Computed values

| Crystal | Symmetry | Case | Theory | Remark | Result | expt. |
|---|---|---|---|---|---|---|
| beta-cristobalite SiO2 | I-42d | Br_O center, 1 in 16 | WC | - | calculated max. energy gap near E_F 3.120 eV; calculated gap between the highest occupied and lowest unoccupied levels 0.837 eV | undoped SiO2 (phase not stated): band gap = 9.0 eV (300 K) |
| Al2Se3 | P3m1 | V_Se^0 center (site 2 of 3), 45-atom cell, Se-rich | PBEsol+D3 | doubtful: it includes the strain energy of another functional's geometry | defect formation enthalpy ΔH_f 3.48 eV | - |
| NbAuSe2 | P6_3/mmc | - | r²SCAN | - | ΔE_f -0.69 eV/atom | - |
| Hf4MoPd3 | P4/mmm | Hf_Mo^0 center, 32-atom cell | r2SCAN+SOC | - | density of states within about 0.4 eV of the Fermi energy 0.822 states/eV per atom | - |
| Au(0001) surface | R-3m | 14.3 Å film | PBEsol+D3(BJ) | - | density of states within about 0.2 eV of the Fermi energy 0.315 states/eV per atom | - |
| HgZn4STe4 | Imm2 | (100) surface, 4.3 Å film | MACE-MPA-0 (machine-learned potential) | - | surface energy σ 0.14 J/m² | - |
| LiRuF6 | P312 | neutral Li interstitial, 24-atom cell | r²SCAN | - | total magnetic moment per cell 8 Bohr magnetons; largest on-site spin moment 1.981 Bohr magnetons | - |
| GaAl3As3Sb | P3m1 | (11-20) surface, 6.1 Å film | HSE06 | - | IP 5.61 eV | - |
| Nb2Co2SiGe | P-4m2 | - | PBEsol | doubtful | harmonic mean of the directional hole effective masses 0.557 mₑ | - |
| Pd4Cu | I4/mmm | Ni_Cu center, 1 in 5 | HSE06 | doubtful: the cells may be in different spin or electronic states, so their differences needn't come from the stated change | energy of substitution -0.81 eV | - |
| NbMn4P2 | P42/mnm | (001) surface, 5.4 Å film | PBEsol | - | surface energy σ 3.10 J/m² | - |
| Al6PAsSb4 | P1 | P_i^0 center, 48-atom cell | r²SCAN | - | maximum change in position of a host atom 1.457 Å | - |
| BaTaSe3(10-10) surface | P6_3/mmc | 12.3 Å film | vdW-DF-cx | - | density of states within about 0.2 eV of the Fermi energy 0.322 states/eV per atom | - |
| HfPd2Cu | Pmmn | Nb_Hf center, 1 in 8 | r²SCAN | - | energy of substitution 1.27 eV | - |
| CoSiGe | F-43m | - | LDA | - | density of states within about 0.4 eV of the Fermi energy 0.395 states/eV per atom; mixing energy relative to CoSi2 and CoGe2 in the Fm-3m structure 46.26 meV atom⁻¹ | - |
| MgAg3Ga3 | - | (10-11) film, about 13 Å thick (on the ordered crystal's own axes), with Zn for the outermost Ag | PBEsol | - | E_vac − E_F 4.21 eV | - |